Calculated properties

| Formula | Space group | System | Functional | Remark | ⁹¹Zr isotropic hyperfine coupling constant [MHz] |
|---|---|---|---|---|---|
| monoclinic ZrO$_2$ | P2$_1$/c, No. 14 | substitutional Ni impurity at the Zr site, charge -1, spin 1/2, about C1 symmetry, nucleus: Zr with 7 O at 2.05 to 2.30 Å, 3.8 Å from the atom with the most spin | PBEsol on HSE06 geometries | hardly checked against measurements for such a metal; the isotropic part is numerically unsure by about 3 MHz; the isotropic part lacks core polarization | 0.85 |